Computed values

PBEsol ΔSCF on r2SCAN+rVV10 geometries run on bare Co(0001), surface Co atom (bonded to 9 Co, and to Cl and Mo of the adsorbate; level with the adsorbate-free surface's top heavy atom; one of 4 alike) beside reacted MoCl5 (split into Cl4Mo (on Co) and Cl (on Co)), coverage 1.19 per nm² (remark: its lab check passed, but had no case like this; its calibration, in a metal, may not carry over; other products may be lower; about the mean of a spin-split line) finished: BE(Co 2p3/2) relative to the Fermi edge with single-line experimental calibration = 778.02 eV
r2SCAN ΔSCF on r2SCAN+rVV10 geometries run on pristine CoSi2(111) terminated by a complete Si–Co–Si triple layer, surface Co atom (bonded to 7 Si, and to Cl of the adsorbate; 0.5 Å below the adsorbate-free surface's top heavy atom; one of 2 alike) beside reacted Cl2 (split into 2 × Cl (on Co and Si)), coverage 0.91 per nm² (remark: its lab check passed, but had no case like this; its calibration, in a metal, may not carry over; other products may be lower) finished: BE(Co 2p3/2) relative to the Fermi edge with single-line experimental calibration = 778.23 eV
r2SCAN ΔSCF on r2SCAN+rVV10 geometries run on pristine RuAl (110) facet, Co atom (in C10H9Co2O4; bonded to 4 C and Co, and to 2 Al and Ru of the surface) of reacted dicobalt hexacarbonyl tert-butylacetylene (split into C10H9Co2O4 (on Al and Ru), 2 × CO (on Ru) and H (on Ru)), coverage 1.00 per nm² (remark: its lab check passed, but had no case like this; its calibration, in a metal, may not carry over; other products may be lower; less sure for a transition metal in a compound) finished: BE(Co 2p3/2) relative to the Fermi edge with single-line experimental calibration = 779.44 eV
RPBE ΔSCF on r2SCAN+rVV10 geometries run on clean Mo(110) surface, Co atom (in C6H5CoO; bonded to 6 C, and to 2 Mo of the surface) of the adsorbed product of the step CoCp(CO)2 → Co(C5H5)(CO)* + CO*, coverage 0.89 per nm² (remark: its lab check passed, but had no case like this; its calibration, in a metal, may not carry over; the product may have lower forms; less sure for a transition metal in a compound) finished: BE(Co 2p3/2) relative to the Fermi edge with single-line experimental calibration = 778.87 eV
RPBE ΔSCF on r2SCAN+rVV10 geometries run on clean Ru(0001) surface, Co atom (bonded to 7 C, and to 2 Ru of the surface) of intact adsorbed CoCp(CO)2, coverage 0.99 per nm² (remark: its lab check passed, but had no case like this; its calibration, in a metal, may not carry over; at best metastable, as a reacted form is lower; less sure for a transition metal in a compound) finished: BE(Co 2p3/2) relative to the Fermi edge with single-line experimental calibration = 779.09 eV